Simulation summary

InAlO2 (space group Cm)
functional: DFT-PBEsol
remark: doubtful: it relaxed to a cell whose proportions differ from the given one's by over 8%
formation enthalpy: -2.03 eV/atom

In4CO4 (space group Cmc21)
functional: DFT-r2SCAN
formation enthalpy: -1.10 eV/atom

ZrCoGe<sub>2</sub> (space group P4/nmm)
functional: SevenNet-0 (machine-learned potential)
formation enthalpy: -0.63 eV/atom

In<sub>3</sub>GaAs<sub>2</sub>Sb<sub>2</sub> (space group Amm2)
functional: PET-OMat-S (machine-learned potential)
formation enthalpy: -0.16 eV/atom

Sn7Ge6Si (space group R3m)
functional: N12
remark: doubtful: it includes the strain energy of another functional's geometry
formation enthalpy: 0.07 eV/atom

TaMo2S3Se3 (space group Cm)
functional: rev-vdW-DF2
formation enthalpy: -0.81 eV/atom

Hf<sub>4</sub>Fe<sub>3</sub>Pt (space group P4/mmm)
functional: DFT-PBEsol
formation enthalpy: -0.48 eV/atom

Rh2Ir3Pt3 (space group C222)
functional: PET-OMAD-S (machine-learned potential)
formation enthalpy: 0.00 eV/atom